Calculated properties

Compound & System & Theory & Remark & Energy change on splitting the molecule into two hydroxyl groups [eV] \\
\hline
one added water molecule (whole or as two hydroxyls) in amorphous In-Ga-Zn oxide (In:Ga:Zn = 1:3:6) & at a site beside a void where it rests at charge 0 as two hydroxyls, with O bonded to Zn at 1.95 Å, Zn at 1.99 Å, Ga at 2.29 Å, and O bonded to Zn at 1.95 Å, Zn at 2.02 Å & HSE06 & a learned potential made the glass; not checked against measurements, and a related check on crystals missed; one site in one model & -0.01 \\